* amorphous InGaZnO4 of low density (5.53 g/cm³), O atom (bonded to 1 In and 2 Ga at 1.86 to 2.13 Å), defect-free, quenched sample 3: r2SCAN with semicore states (remark: such values missed their lab check; a learned potential made the glass) ¹⁷O quadrupolar coupling constant C_Q 6.44 MHz